Compound, Space group, System, Theory, Remark, Result
CuBe, Pm-3m, "cleavage on the (110) plane, cut between atomic planes 1.89 Å apart, with Cu and Be outermost on both sides", r²SCAN, -, tensile stress across the cleavage plane when rigidly opened by 0.15 Å 15.4 GPa; tensile stress across the cleavage plane when rigidly opened by 0.3 Å 24.0 GPa; tensile stress across the cleavage plane when rigidly opened by 0.45 Å 27.6 GPa; tensile stress across the cleavage plane when rigidly opened by 0.6 Å 28.2 GPa; tensile stress across the cleavage plane when rigidly opened by 0.8 Å 26.2 GPa; tensile stress across the cleavage plane when rigidly opened by 1.05 Å 21.7 GPa
reaction Cu(P(CH3)3)(Cp)* → Cu(cyclo[CCHCHCHCH])(P(CH3)3)* + H* on Al-terminated θ-CuAl2(001) precovered with 6.0 C2H5 per nm², -, 1.83 nm² surface supercell, harmonic transition-state theory on rev-vdW-DF2, "this method missed its lab check on clean surfaces' barriers; the surface itself rearranges; it may split as it lands; the barrier may be too high, as the path starts above the reactants' lowest state; the layer rearranges into a higher form than its reference, and a lower one may exist; the search may have missed a lower arrangement of the layer; may be too fast, as any rise to the separated fragments isn't counted", log10 of the forward rate constant in s⁻¹ at 200 °C -18.2; log10 of the forward rate constant in s⁻¹ at 300 °C -12.9; log10 of the forward rate constant in s⁻¹ at 400 °C -9.2
CoSi, P2₁3, "V_Co–H complex, H adjacent to 2 Co and 1 Si", r²SCAN, "rough, from a coarse k-mesh", relaxation volume -0.5 Å3
"O-site vacancy in amorphous quaternary In–Mg–Zn–O, In:Mg:Zn = 3:1:2", -, avg. over sites, r²SCAN, "a learned potential made the glass; probably too shallow; leaves out levels buried in the valence band, so may be too shallow; some of its traps are shallow in r2SCAN, and may ionise in a larger cell", "filled KS defect level vs. CBM, q = 0 -0.52 eV"
Si, Fd3̄m, "Ru on an interstitial site at the Shockley partial with a 90° angle between Burgers vector and dislocation line, Burgers vector 1/6⟨112⟩, line along ⟨110⟩, glide plane (111), core structure: glide set, with the double-period reconstruction, one defect per 15.4 Å of line", HSE06 on r2SCAN geometries, the same calculation in r2SCAN missed its lab check, binding energy to the dislocation in charge state 0 (positive = attractive) 0.55 eV; binding energy to the dislocation in charge state +1 (positive = attractive) 0.68 eV; binding energy to the dislocation in charge state -1 (positive = attractive) 0.85 eV
Cu, Fm-3m, "cleavage through a sheet of Ru on Cu sites in the (100) plane, 3.92 Ru per nm² or 1 per 4 primitive cells of the plane, neutral cell, cut between atomic planes 1.79 Å apart", r2SCAN+rVV10 on r2SCAN geometries, not checked against measurements, "change in work of separation per Ru solute atom vs. the undoped crystal, without surface relaxation 0.56 eV; ideal cleavage strength (rigid separation, estimated at the opening where the r2SCAN stress peaks) 27.9 GPa; peak traction change Δσ_max/σ_max,0 relative to the pure crystal (estimated at the r²SCAN peak opening) 10.4 %"
SiO₂/GaN (polar faces), -, Ga atom (bonded to 2 N at 1.91 to 1.94 Å and 1 Ga at 2.47 Å; 2.5 Å from the defect's centre; 1.4 Å into the GaN from the interface at the Ga face (0001) of GaN) at an N vacancy with added F (charge 0; 0.2 Å into the GaN from the interface at the Ga face (0001) of GaN) in a stack, PBEsol ΔSCF on HSE06 geometries, atoms' shifts narrowly missed their lab check; one small model of the interface, "defect-induced shift in the Ga 2p binding energy of the same atom -0.39 eV; Ga 2p chemical shift due to initial-state effects, relative to the same atom in the defect-free system 0.10 eV; final-state contribution to the Ga 2p core-level shift relative to the same atom without the defect -0.49 eV"
product complex of the gas-phase ligand exchange Ir(acac)3 + BH3 → IrH(acac)2 + BH2OC(CH3)(CHC(CH3)(O)), -, singlet; acac: acetylacetonate, PBE0-D3(BJ)//ωB97X-D3(BJ), not checked against measurements, 298 K enthalpy referenced to the isolated reactants -152.8 kJ mol⁻¹
amorphous In-Ga-Zn oxide (In:Ga:Zn = 3:2:1), -, "In atom (neighbours O at 2.10, 2.12, 2.14, 2.15 and 2.18 Å; nearest metal Zn at 3.10 Å; 4.58 Å from the defect) at an O vacancy with one H 3.3 Å away (charge 0; as H on metal; the missing O was bonded to 1 Ga and 3 Zn; the metals nearest to the vacant site are Ga at 1.7 Å, In at 1.9 Å, Zn at 2.2 Å, Ga at 3.3 Å and In at 3.8 Å)", r²SCAN, not checked against measurements; a learned potential made the glass; this method's Ga and In couplings were 30 to 70% too small in two measured radicals; the isotropic part lacks core polarization; this form is never the stable one in HSE06, ¹¹⁵In isotropic hyperfine coupling constant 91.6 MHz; ¹¹⁵In hyperfine coupling tensor principal component (smallest in magnitude) 88.9 MHz; principal ¹¹⁵In hyperfine coupling constant of intermediate magnitude 89.2 MHz; ¹¹⁵In HFCC (largest-magnitude principal component) 96.7 MHz
bare (0001)-oriented ruthenium surface, -, "C atom (in C7H9Ru; bonded to 3 H and C) of the adsorbed product of the step Ru(EtCp)2 → Ru(EtCp)* + EtCp*, θ = 0.99 nm⁻²", r2SCAN+rVV10, the product may have lower forms, shortest C–H bond length 1.09 Å; d_max(C–H) 1.10 Å; C–C bond length 1.52 Å; perpendicular height above the outermost heavy atom of the adsorbate-free substrate 3.7 Å
CH3CH2I adsorbed on Mo(110) precovered with 4.5 N(CH3)2 per nm², -, 1.12 nm² cell, rev-vdW-DF2, "the program warned about an electronic state; the layer rearranges into a higher form than its reference, and a lower one may exist", Bader net charge Q_ads -0.16 e; adsorption-induced work function change -0.14 eV; largest harmonic frequency of the adsorbed species 3076 cm⁻¹
"dissociative (e,2e) reaction of gas-phase WF₂Cl₄ leading to neutral WFCl₄ and the F⁺ ion", -, -, CCSD(T)//ωB97X-D3(BJ), not checked against measurements; some of this molecule's thresholds have a large triples correction, minimum energy thermochemically required for the reaction at 0 K 21.22 eV
hydroxylated monoclinic HfO₂(1̄11) with terminal and bridging OH densities of 2.3 and 2.3 nm⁻² respectively, -, "band of the bend of OH bonded to two Hf (the 3rd highest in wavenumber of 3 such; one mode per cell) at the reacting site before the step O-H* + HfCp2Cl2 → O-Hf(C5H5)2Cl* + HCl, 1.3 nm² supercell", rev-vdW-DF2, "such values missed their lab check in r2SCAN+rVV10; other bonds also changed, which the equation doesn't show; less sure, as it couples to atoms that were held", harmonic wavenumber 530 cm⁻¹
OH-terminated amorphous InGaZnO₄ (6.9 OH nm⁻²), -, "surface Ga atom (bonded to 3 O, and to N of the adsorbate; 1.0 Å below the adsorbate-free surface's top heavy atom) beside the adsorbed product of the step O-Ta(NMe2)4* + H2O → O-Ta(NMe2)3(OH)* + HNMe2 (earlier: Ta(NMe2)5 binds at O-H and loses NMe2 as HNMe2), θ = 0.86 nm⁻²", r2SCAN+rVV10, "one small patch, and a learned potential made the glass; the surface is metastable, as it has a lower form; the product may have lower forms", shortest Ga–O bond length 1.84 Å; d_max(Ga–O) 1.90 Å; d(Ga–N_ads) 1.95 Å
wurtzite GaN, P63mc, "As on N's site next to interstitial Be, charge +2, atom: Be with 3 N at 1.71 Å and 6 Ga at 2.27 to 2.59 Å, part of the defect", r2SCAN ΔSCF, "such values missed their lab check, which had only other elements", Be 1s core-level binding energy shift relative to substitutional Be on the Ga site in charge state -1 2.97 eV
"O vacancy in the near-interface region of the SiO₂/4H-SiC stack with polar interfaces, model 3", -, "0.8 Å from interface 1 on the amorphous SiO₂ side, Si-face (0001) 4H-SiC/SiO₂ interface", HISS, one site in one model; a metastable level in HSE06; the same calculation in HSE06 missed its lab check, Fermi level above the 4H-SiC VBM at which charge states +2 and +1 have equal formation energy 0.92 eV
ZrHfO₄, Pc, "(Al_Zr–Y_Hf) defect complex, polar orthorhombic phase, alternating Hf/Zr (001) layers, charge state -2", r²SCAN, -, "Bader charge of one O atom 3.0 Å from the defect center (higher value of the 2 types at that distance) -1.34 e; O QTAIM charge (single atom, 3.1 Å from the defect centre, lower-valued of 2 site types there) -1.36 e; Bader charge of one O atom 3.1 Å from the defect center (higher value of the 2 types at that distance) -1.28 e; net atomic charge from Bader analysis for one O atom 3.4 Å from the center of the defect -1.42 e; net atomic charge from Bader analysis for one Hf atom 3.6 Å from the center of the defect 2.63 e; net atomic charge from Bader analysis for one O atom 3.8 Å from the center of the defect -1.39 e"
"thermal ALD of RuAl on Al-terminated RuAl(100) from Ru(Me-amd)2(CO)2, then Al(CH3CH(CH2)CH3)3", -, "doses: 10 Pa for 2 s then 100 Pa for 10 s, with 5 s purges, Me-amd: N,N'-dimethylacetamidinate", a mean-field microkinetic model on r2SCAN+rVV10//rev-vdW-DF2 (worse than guessing on published processes), "this model missed its lab check; depends on steps whose barriers are unknown; growth from the precursor alone may be false; the precursor already loosens a ligand as it lands; the model has no sink for the precursor's carbon, so any that stays limits growth; the cycles deposit an excess of the co-reactant's metal, with solid Al2O3 favoured; the co-reactant alone keeps depositing its own metal", net growth per cycle (GPC) of Al at 200 °C 17 atoms/nm²; net growth per cycle (GPC) of Al at 300 °C 1600 atoms/nm²
"single Zr atom on bicrystalline freestanding monolayer h-BN, 21.8° tilt boundary, 5-7 ring structure with N-N bonds", -, -, r2SCAN+rVV10, "not checked against measurements; a trap on the path costs more to leave; from below, a trap on the path costs more to leave; the highest hop lies on one face, not in the crossing; assumes that the spin changes freely", "ΔE‡ for downward passage through the sheet, relative to the landing site on the upper face 0.67 eV; ΔE‡ for upward passage through the sheet, relative to the landing site on the lower face 0.72 eV"
amorphous 4:1:1 indium-gallium-zinc oxide, -, "Ga atom (bonded to 4 O; 3.92 Å from the defect) at interstitial H (charge -1; as H on metal; nearest metals Zn at 1.8 Å, In at 1.8 Å, Zn at 3.2 Å, Ga at 3.4 Å and Ga at 3.7 Å)", LAK on r2SCAN geometries, such values missed their lab check; a learned potential made the glass; usually not the lowest form at this charge; includes a lasting rearrangement of the glass, nuclear quadrupole coupling constant C_Q of ⁷¹Ga 22.5 MHz
amorphous gallium zinc oxide with an atomic Ga:Zn ratio of 1:1, -, "Ga atom (bonded to 4 O; 2.41 Å from the defect) at interstitial H (charge +1; as a hydroxyl; nearest metals Zn at 2.3 Å, Zn at 2.3 Å, Ga at 2.4 Å, Zn at 2.5 Å and Ga at 3.0 Å)", HSE06 on r2SCAN geometries, such values missed their lab check; a learned potential made the glass, nuclear quadrupole coupling constant C_Q of ⁷¹Ga 20.0 MHz
4H-SiC, -, "Hg_Si defect, 4H polytype, charge -1, spin 1/2, on the hexagonal site of Si, about C1 symmetry, nucleus: C with 3 Si at 1.82 to 1.85 Å and 1 Hg at 2.17 Å, 3.51 Å from the atom with the most spin", PBEsol on HSE06 geometries, -, carbon-13 contact hyperfine coupling 12.8 MHz; ¹³C anisotropic hyperfine parameter b (A∥ = a + 2b) 18.1 MHz; Voronoi spin population of the atom 0.184 electrons
amorphous indium zinc oxide with an atomic In:Zn ratio of 1:3, -, "Zn atom (bonded to 4 O; 2.95 Å from the defect) at an O vacancy holding two H (charge 0; as two H on metals; the missing O was bonded to 3 In and 1 Zn; nearest metals In at 1.7 Å, Zn at 2.3 Å, In at 2.4 Å, In at 2.7 Å and In at 3.6 Å)", r²SCAN, "such values missed their lab check; a learned potential made the glass; the sign means little, as η is near 1", QCC C_Q for Zn-67 -21.2 MHz; asymmetry parameter of the nuclear quadrupole interaction 1
amorphous indium gallium oxide with an atomic In:Ga ratio of 1:5, -, "O atom (bonded to 1 In and 2 Ga; 3.05 Å from the defect) at an O vacancy (charge +2; the missing O was bonded to 1 In and 2 Ga; nearest metals Ga at 2.1 Å, Ga at 2.3 Å, In at 2.4 Å, Ga at 3.1 Å and Ga at 3.2 Å)", LAK on r2SCAN geometries, such values missed their lab check; a learned potential made the glass; includes a lasting rearrangement of the glass, ¹⁷O quadrupole coupling C_Q (eQV_zz/h) 4.74 MHz
gas-phase formation of AlFI₂ and HF from AlF₂I and HI by protonolysis, -, -, ωB97X-D3(BJ), -, r(Al–F) of the reacting bond in the first reactant 1.64 Å; Mayer bond order of the first reactant's reacting aluminum–fluorine bond 1.14; Hirshfeld partial charge on the Al atom of the first reactant 0.67 e; length of the hydrogen–iodine bond that reacts in the second reactant 1.61 Å; H–I Mayer bond order in the second reactant (reacting bond) 0.99
"initially bare Si0.5Ge0.5(100), with buckled dimers (p(2×2)), after adsorbing 6.5 HF per nm²", -, "removal of one surface atom as GeF4(g), 1.23 nm² cell", RPBE//r2SCAN+rVV10, "not checked against measurements; a rebuilt layer, which a real surface needn't reach; an upper bound; one random arrangement of the alloy", "removal energy at the easiest site found, with any ligands taken from the surface 5.91 eV"
cubic diamond (C), -, "Ag_C defect, overall spin moment 2 μB when the defect charge is -1, 1 μB when it is -2", HISS, "the spin is unsure; from an extrapolated curve; such barriers missed their lab check, and real ones can be far lower", classical barrier for electron capture at charge state -1 (configuration-coordinate diagram) 2.37 eV
CoSi2, Fm-3m, "fluorite-type structure, in shear on (110) along [1-10], other stresses relaxed", r²SCAN, past the first instability in r2SCAN, elastic strain energy per atom at a shear strain of 21% 88.7 meV/atom; elastic strain energy per atom at a shear strain of 24.5% 120.6 meV/atom; elastic strain energy per atom at a shear strain of 28% 157.3 meV/atom; elastic strain energy per atom at a shear strain of 31.5% 200.9 meV/atom; elastic strain energy per atom at a shear strain of 35% 252.5 meV/atom; elastic strain energy per atom at a shear strain of 38.5% 311.5 meV/atom
β-Si₃N₄, -, "(C_N–Si_N) defect complex, charge +1, spin 1/2, on the N site with 3 Si at a mean 1.73 Å and the N site with 3 Si at a mean 1.73 Å, about C1 symmetry, nucleus: Si with 1 C at 1.88 Å and 3 Si at 2.21 to 2.32 Å, part of the defect and with the most spin", r2SCAN on HSE06 geometries, this charge is never the stable one, Voronoi spin population of the atom 0.309 electrons
non-crystalline HfO₂ confined between the (001) faces of two Ti₃AlC electrodes, -, "O vacancy (3.8 Å into the amorphous HfO2 from the electrode's outer plane; nearest its centre are Hf at 2.0 Å, Hf at 2.0 Å and Hf at 2.4 Å) in a stack", PBEsol on r2SCAN geometries, atoms' shifts narrowly missed their lab check; one small model of the interface; the stack's own moments are left out, "defect-induced Hf 4f XPS binding energy shift in the initial-state approximation for the one atom of the lower-valued of 2 types located 2.0 Å from the center of the defect -0.17 eV; change in Hf 4f binding energy on introducing the defect (initial-state model, single atom, higher in value of 2 kinds of site 2.0 Å from the defect centre) 0.12 eV; defect-induced initial-state Hf 4f CLS of a single atom at 2.4 Å from the centre of the defect -0.22 eV; defect-induced initial-state Hf 4f CLS of a single atom at 2.5 Å from the centre of the defect -0.20 eV; defect-induced ΔEB(O 1s) (initial state, averaged over 2 atoms 2.5 Å from the defect center) 0.05 eV; defect-induced initial-state O 1s CLS of a single atom at 2.6 Å from the centre of the defect 0.08 eV"
GaP (F-43m) with C replacing 3.12% of the P atoms (7.7×10²⁰ cm⁻³), -, "neutral dopants arranged periodically, fixed undoped r2SCAN cell, without spin-orbit interaction", r²SCAN, not checked against measurements, hole Fermi energy (Ev − EF) with the acceptors replaced by host atoms and their holes compensated by jellium 0.215 eV
W–O bond cleavage in WO₂(OH)-OWO₂OH (a cluster model of WO₃) by F⁻ in aqueous solution, -, "with 4 extra explicit water molecules and 1 M etchant, route where the new group first attaches to the metal", r2SCAN-D4/SMD//B3LYP-D4, "this method missed its lab check; includes the metal's uptake of water; the metal may hold too few waters; forms with a further bridge, which can be much lower, were left out", ΔG of the product complex vs. separated reactants (25 °C) -73.0 kJ mol⁻¹